Simulation summary

At the r2SCAN+rVV10 level, the reaction O-H* + Ru(tmm)(CO)3 → O-Ru(CO)3(tmm·H)* (Ru(tmm)(CO)3 = tricarbonyl(trimethylenemethane)ruthenium) at a full inhibitor layer of pivalic acid (bound by tBuCOOH + OH* → C5H9O2* + H2O; 2.8 per nm²), less one molecule per cell, on OH-terminated amorphous SiO2 (4.1 OH nm⁻²) (1.45 nm² cell) (remark: an unconfirmed saddle; one patch of a glass that a learned potential made; the slab has a lower form) shows a d(H–C) of the reacting pair at the TS of 1.26 Å, a d(Ru–O) of the reacting pair at the TS of 2.95 Å, a d(O–H) of the reacting pair at the TS of 1.45 Å and a d(Ru–C) of the reacting pair at the TS of 2.57 Å.
At the r2SCAN+rVV10 level, the reaction O-H* + Hf(MeCp)2Me2 → O-Hf(MeCp)Me2* + MeCpH (Hf(MeCp)2Me2 = dimethylbis(methylcyclopentadienyl)hafnium) at a full inhibitor layer of aniline (bound by aniline + OH* → C6H6N* + H2O; 4.2 per nm²), less one molecule per cell, on OH-terminated amorphous HfO2 (6.7 OH nm⁻²) (1.19 nm² cell) (remark: a surface atom is drawn up, over an unknown barrier; an unconfirmed saddle; one patch of a glass that a learned potential made) shows a d(H–C) of the reacting pair at the TS of 1.31 Å, a d(Hf–O) of the reacting pair at the TS of 2.22 Å, a d(O–H) of the reacting pair at the TS of 1.32 Å, a shortest reacting Hf–C bond distance in the transition-state structure, of 5 of 2.65 Å and a TS Hf–C distance (reacting, longest of 5) of 3.28 Å.
At the r2SCAN+rVV10 level, the reaction N-H* + Mo(MeCp)(CO)2(NO) → N-Mo(CO)2(NO)* + MeCpH (Mo(MeCp)(CO)2(NO) = dicarbonyl(methylcyclopentadienyl)(nitrosyl)molybdenum) at a full inhibitor layer of acetic acid (bound by AcOH + NH2* → C2H3O2* + NH3; 4.3 per nm²), less one molecule per cell, on amorphous Si3N4 with 4.3×10¹⁴ cm⁻² NH2 and 4.3×10¹⁴ cm⁻² NH (1.16 nm² cell) (remark: one patch of a glass that a learned potential made; the slab has a lower form) shows a d(H–C) of the reacting pair at the TS of 1.33 Å, a d(Mo–N) of the reacting pair at the TS of 2.34 Å, a d(N–H) of the reacting pair at the TS of 1.52 Å, a shortest reacting Mo–C bond distance in the transition-state structure, of 5 of 2.46 Å and a TS Mo–C distance (reacting, longest of 5) of 4.21 Å.